At the DFT-r2SCAN level, BaMg6Al3 [P21/c] shows an average volume per atom of 24.1 A^3/atom.